Q: What does r2SCAN give for Ba4SbAs (space group P4/mmm)?
A: The ρ0λ along c is 38.05 10⁻¹⁶ Ω m².

Task: estimate the PBEsol result for SrRuSi3 (space group I4mm) (on the lattice of SrRuGe3).
Answer: ρ0λ along c 18.54 10⁻¹⁶ Ω m²

Task: estimate the r2SCAN result for tetragonal BaGe2NiRh (space group I-4m2).
Answer: ρ0λ along c 41.99 10⁻¹⁶ Ω m²

Task: estimate the PBEsol result for tetragonal GePtSrZn2 (space group I4mm) (keeping the SrMg2PtGe lattice).
Answer: ρ0λ along c 11.36 10⁻¹⁶ Ω m²

Task: estimate the r2SCAN result for rhombohedral In3S (space group R-3m) (keeping the In3Se lattice).
Answer: ρ0λ along c 15.88 10⁻¹⁶ Ω m²

Q: What does r2SCAN give for Ta2Nb2CN (space group P-3m1) (on the lattice of Ta2Mo2CN)?
A: The ρ0λ along c is 10.33 10⁻¹⁶ Ω m².

Task: estimate the r2SCAN result for ThSi2-type Si2Y (space group I41/amd).
Answer: ρ0λ along c 10.06 10⁻¹⁶ Ω m²

Q: What does PBEsol give for BaAg2Sn3 (space group P6/mmm)?
A: The ρ0λ along c is 13.11 10⁻¹⁶ Ω m², the isotropic Poisson ratio (VRH) is 0.374, the longitudinal wave velocity of the polycrystalline aggregate is 3.169 km/s, the vt (polycrystal) is 1.422 km/s and the Debye temperature from elastic constants is 160.9 K.

Q: What does PBEsol give for rhombohedral Al2BaCu (space group R-3m)?
A: The ρ0λ along c is 19.30 10⁻¹⁶ Ω m², the isotropic Poisson ratio (VRH) is 0.241, the longitudinal wave velocity of the polycrystalline aggregate is 4.445 km/s, the vt (polycrystal) is 2.597 km/s and the Debye temperature from elastic constants is 297.8 K.

Q: What does r2SCAN give for hexagonal CuSnTa (space group P63/mmc)?
A: The ρ0λ along c is 10.96 10⁻¹⁶ Ω m².

Task: estimate the r2SCAN result for tetragonal AlMg4Pd (space group I422).
Answer: ρ0λ along c 15.56 10⁻¹⁶ Ω m²

Q: What does r2SCAN give for Cu4SiP (space group R-3m)?
A: The ρ0λ along c is 8.509 10⁻¹⁶ Ω m².